Calculated properties

* CsRbPtC2 in P3m1: GW (G0W0@r²SCAN) theoretical min. direct gap 1.944 eV
* Ga3InP3Sb(11-20) slab in P3m1, film 6.0 angstroms in thickness: mBEEF theoretical min. direct gap 0.999 eV